Calculated properties

RPBE//rev-vdW-DF2 predicts that the reaction MoH2Cp2* → MoHCp2* + H* on Mo(110) precovered with 1.1 (Cp) per nm² (slab area 1.75 × 10⁻¹⁴ cm² per cell) (remark: the barrier may be far too high, as the path may not begin at the reactant's lowest pose; only an estimate, as no saddle converged) has an E_a,app (from the gas-phase reactant) of -1.62 eV.
r2SCAN+rVV10//rev-vdW-DF2 gives the reaction Ru(PhEt)(chd)* → Ru(cyclo[C(CHCH3)CHCHCHCHCH])(chd)* + H* on Ru(0001) precovered with 0.6 PhEt per nm² (1.59 nm² cell, PhEt: ethylbenzene, chd: 1,3-cyclohexadiene) (remark: the same calculation in rev-vdW-DF2 missed its lab check on clean surfaces' barriers; any barrier to entering the layer is left out) an E_a,app (from the gas-phase reactant) of -1.75 eV.